DFT results

With r2SCAN+rVV10, we obtain for CuBa₂Br₆ (space group P2₁/c, monoclinic) an effective density of states for holes at T = 300 K of 3e+20 cm⁻³, a separation of the two highest valence bands in the VBM spin channel of 0.00 eV and a ΔE to VB top of opposite spin of 0.03 eV.
Calculations on CuNiNb₂ (space group P4/mmm, tetragonal) with r²SCAN yield an E_form of -0.02 eV/atom.
With HSE06, we obtain for YTiIrO6 (space group C2/c) a magnitude of the largest Ir magnetic moment within atomic spheres of 0.88 μB and a magnitude of the largest O magnetic moment within atomic spheres of 0.20 μB.
Calculations on RhCo₃ (space group P6₃/mmc, hexagonal) with r²SCAN yield a σ_abs/V for a small spherical nanoparticle in water at λ = 400–700 nm of 9.2 μm²/μm³ and a σ_abs/V for a small spherical nanoparticle in water at λ = 700–1350 nm of 3.1 μm²/μm³.
Calculations on Sc3Ni2 (space group R-3) with r²SCAN yield a minimum Ni–Ni interatomic distance of 2.48 Å and a minimum Sc–Ni interatomic distance of 2.58 Å.
With r²SCAN, we obtain for NaMg2(SeO3)2(OH) (space group Pnma) an average volume per atom of 12.7 Å3/atom.
Calculations on Pt₃Pr₇ (space group P6₃mc, hexagonal) with r²SCAN yield a bulk elastic modulus of 54 GPa.
With HSE06, we obtain for SrBa₂Ge₆ (space group Immm, orthorhombic) a theoretical bandgap of 0.00 eV.
Calculations on FeCo7 (space group Im-3m) with r²SCAN yield an E_form of -0.05 eV/atom.
Calculations on TaCoNi4 (space group P6/mmm) with r²SCAN yield an average spin moment m_s per Co site including the moments it induces of 1.22 μB.
Calculations on ZrNaCsS₃ (space group Cmcm, orthorhombic) with r2SCAN+rVV10 yield an electron effective mass m_e* along the c direction of 0.36 m0, an electron effective mass m_e* along the a direction of 0.62 m0 and a m_e*[010] of 7.4 m0.
With r²SCAN, we obtain for Hf3NbRu2 (space group P4/mmm) an average Bader volume per Hf atom of 14.3 Å3, an average Bader volume per Nb atom of 21.8 Å3 and an average Bader volume per Ru atom of 21.4 Å3.